Simulation summary

SrCaCr2F10 [I4/mmm] / PBE+U / cell length a 7.902 Å / unit-cell edge length c 10.96 Å